{"formula": "Sn2LaSb", "sg": "P4/mmm", "case": "Cd atom occupying a Sb lattice site, 1 in 8", "xc": "mBEEF", "electronic DOS in a window of about ±0.4 eV centered on the Fermi energy [states/eV per atom]": 0.583}
{"formula": "MnCuIn2S4", "sg": "I-42m", "xc": "DFT (r2SCAN)", "electronic DOS in a window of about ±0.4 eV centered on the Fermi energy [states/eV per atom]": 0.345, "electron spin polarization in an energy window around E_F [%]": -42.65, "maximum spin magnetic moment on a single atom [μ_B]": 4.206}
{"formula": "Y3Zn2Ga", "sg": "P4/mmm", "case": "neutral Zn vacancy, 24-atom cell", "xc": "DFT (PBEsol)", "electronic DOS in a window of about ±0.4 eV centered on the Fermi energy [states/eV per atom]": 0.849}
{"formula": "Pd9Sc2Te", "sg": "P4/mmm", "case": "P atom occupying a Te lattice site, 1 in 4", "xc": "DFT (r2SCAN)", "electronic DOS in a window of about ±0.4 eV centered on the Fermi energy [states/eV per atom]": 0.444}
{"formula": "PtTa8", "sg": "Fmmm", "case": "Ti atom occupying a Ta lattice site (next to 8 Ta), 1 in 32", "xc": "hybrid DFT (HSE06)", "electronic DOS in a window of about ±0.4 eV centered on the Fermi energy [states/eV per atom]": 0.704}
{"formula": "ordered TaW0.5Mo0.5Se4", "sg": "P-6m2", "xc": "DFT (r2SCAN)", "electronic DOS in a window of about ±0.4 eV centered on the Fermi energy [states/eV per atom]": 0.353}
{"formula": "ordered ScP0.25As0.25Sb0.5", "sg": "P2/m", "xc": "DFT (r2SCAN)", "electronic DOS in a window of about ±0.4 eV centered on the Fermi energy [states/eV per atom]": 0.188}
{"formula": "Cr3Hf4C2N5", "sg": "R3m", "case": "S atom occupying a N lattice site (site 1 of 5), 20% S", "xc": "DFT (r2SCAN)", "electronic DOS in a window of about ±0.4 eV centered on the Fermi energy [states/eV per atom]": 0.399, "electron spin polarization in an energy window around E_F [%]": 31.81, "M_tot per cell [μ_B]": 7.724, "maximum spin magnetic moment on a single atom [μ_B]": 2.602}